Simulation summary

TaC (P63/mmc, hexagonal); r2SCAN; ρ_calc 14.44 g/cc; signed distance to the hull of all other phases (positive above) 18 meV/atom; crystal binding energy relative to isolated atoms 8.42 eV per atom; DOS at the Fermi level 0.33 per eV per atom; vs measured: TaC (B1, Fm-3m): cohesive energy 1635 kJ/mol, or 8.473 eV per atom; TaC (fcc, Fm-3m): density 14.5 g/cm³
AgZnSiO2(BO3) (P65); r2SCAN; ρ_calc 3.16 g/cc; signed distance to the hull of all other phases (positive above) 115 meV/atom; crystal binding energy relative to isolated atoms 5.29 eV per atom
KLa4Ti12Bi18 (C2/m); r2SCAN+rVV10; elongation of the equilibrium crystal habit 1.04; flatness of the equilibrium crystal habit 3.53; Wulff area ratio A_{hkl}/A_total for the dominant form 66 %; Wulff-shape surface energy Σγ_hkl A_hkl/ΣA_hkl 0.50 J m-2; formation energy E_f of 5 nm NPs -0.408 eV per atom; particle sphericity from the Wulff construction 0.70
SiBAsO6 (P212121, orthorhombic); r2SCAN+rVV10; volume 11.9 Å³/atom
Ir9Zn5GaSi3 (P-6m2, hexagonal); r2SCAN; ρ_calc 14.90 g/cc; signed distance to the hull of all other phases (positive above) 231 meV/atom; crystal binding energy relative to isolated atoms 5.16 eV per atom; DOS at the Fermi level 0.35 per eV per atom
Ca3Ga2Te2O12 (I41/acd, tetragonal), (001) facet; r2SCAN; E_surf 1.18 J m-2
Hf2(BO4)(AsO4) (I-4); r2SCAN; ΔE_f -2.69 eV per atom
RbV3O8 (P21/m, monoclinic), (100) facet; r2SCAN; E_surf 0.20 J m-2
Ir7Ga8 (Pm-3m, cubic); r2SCAN; ΔE_f -0.43 eV per atom
CuZn2AlS4 (P-42m, tetragonal); HSE06; computed smallest valence-to-conduction band separation at the same k-point 2.79 eV; ρ_calc 3.76 g/cc; signed distance to the hull of all other phases (positive above) 9 meV/atom
ordered ScTe0.5Se0.5 (Fd-3m, cubic); r2SCAN; computed electronic band gap 0.00 eV
Ga2Sn2S5 (Pna21), (010) surface; r2SCAN; E_surf 0.35 J m-2
BaHfZrOs3PtAl2 (Pmmn, orthorhombic); r2SCAN; ΔE_f -0.66 eV per atom
LiSbO3 (R3c, rhombohedral); r2SCAN+rVV10; net magnetic moment μ 0.00 μB per atom
SiO2 (C2/c, monoclinic); r2SCAN; ρ_calc 2.94 g/cc; signed distance to the hull of all other phases (positive above) 29 meV/atom; crystal binding energy relative to isolated atoms 6.44 eV per atom; vs measured: SiO2 (amorphous, fused quartz): density 2.2 g/cm³ (298 K); SiO2 (phase not stated): cohesive energy 1864.9 kJ/mol (standard enthalpy of atomization)
Pb4B6O13 (I-43m, cubic); a calculation of effective masses (r2SCAN on HSE06's structure, without spin-orbit coupling); abs(E_c↑ − E_c↓) 0.00 eV; vertical energy gap from the conduction band edge to the next band up 0.00 eV; smallest energy separation to the next band among states near the valence band maximum 0.00 eV; lowest hole effective mass in any crystal direction 8.29 m0; effective hole mass m_h* along the direction of largest mass 8.29 m0; energy separation between the VBM and the opposite-spin valence band edge 0.00 eV
AcSCl (R-3m); r2SCAN+rVV10; rigidity modulus 22 GPa; elastic modulus 59 GPa
Ti6Sn2B (Fm-3m); r2SCAN; ΔE_f -0.43 eV per atom
BeAl2O4 (R-3), (0001) surface; r2SCAN; E_surf 1.57 J m-2
Ru3Rh (C2/m), (001) surface; r2SCAN; E_surf 2.34 J m-2
K4Hg3MoS8 (P2, monoclinic); r2SCAN+rVV10; computed smallest valence-to-conduction band separation at the same k-point 1.44 eV
NaZn2AlTe4 (I-4, tetragonal); r2SCAN; ΔE_f -0.64 eV per atom
Ta3Mn3N (I41md, tetragonal), (101) facet; r2SCAN; r²SCAN adsorption energy of H -1.07 eV
AgSO4 (C2/c, monoclinic); r2SCAN; largest atom-resolved magnetic moment 0.47 μB; spontaneous magnetization 0.00 T; energy change from FM to the most stable non-FM ordering -10 meV per magnetic atom